Calculated properties

When ordered LiTa0.5Nb0.5S3 in R3, #146 is calculated with LDA (remark: doubtful: it includes the strain energy of another functional's geometry), the ΔEf is -1.07 eV/atom.

We ran r2SCAN on IrNiCu in P3m1, #156 (remark: doubtful: it includes the strain energy of another functional's geometry) and found that its ΔEf is 0.07 eV/atom.

We ran PET-OMat-S (machine-learned potential) on LaRu3Sn2 in P6/mmm, #191 and found that its ΔEf is -0.16 eV/atom.

We ran rev-vdW-DF2 on TiPbCSn in P3m1, #156 and found that its ΔEf is 0.80 eV/atom.

When RuFe in Pm-3m, #221 is calculated with PET-OMat-S (machine-learned potential), the ΔEf is 0.17 eV/atom.

We ran SevenNet-0 (machine-learned potential) on Ti5SnN6 in C2/m and found that its ΔEf is -1.31 eV/atom.

We ran SevenNet-l3i5 (machine-learned potential) on SrAg4Bi2 in R-3m, #166 and found that its ΔEf is -0.20 eV/atom.

We ran r2SCAN on BaAu4Bi2 in R-3m, #166 (remark: doubtful: it includes the strain energy of another functional's geometry) and found that its ΔEf is -0.26 eV/atom.

When SnPbSeTe in Pmn21, #31 is calculated with rev-vdW-DF2, the ΔEf is -0.38 eV/atom.

We ran LDA on ScY2AlO6 in R3, #146 and found that its ΔEf is -3.90 eV/atom.

When a free-standing 2D crystal of ordered PtS0.5Se1.5 is calculated with PET-OMAD-S (machine-learned potential), the ΔEf is -0.38 eV/atom.

We ran PBE on PtNi3Ge4 in Cmmm (remark: doubtful: it includes the strain energy of another functional's geometry) and found that its ΔEf is -0.05 eV/atom.